Computed values

Calculations on SrI2 [R-3m] with GLLB-SC yield a computed band-gap energy of 6.57 eV. Calculations on YInGa2N4 [I-4] with WC yield a computed band-gap energy of 1.28 eV.